Simulation summary

crystal & space group & system & theory & remark & result \\
\hline
Ba3GeO5 & I4/mcm & - & SevenNet-0 (machine-learned potential) & - & volume 18.1 Å^3/atom \\
monoclinic Ge2 Sb4 Se3 Te5 & Cm & two-dimensional crystal, 1 layer & r²SCAN+rVV10 & - & hole effective mass (harmonic mean over directions) 0.344 mₑ \\
HfZr2TiO8 & P-42m & N substituting for O (3-fold site), 6.25% N & PBE & - & total magnetic moment per cell 1 μB; maximum local spin moment 0.479 μB \\
rock-salt TiN & Fm-3m & neutral Ti vacancy, 32-atom cell, Ti-rich & PBE & doubtful & ΔE$_f$ 3.41 eV \\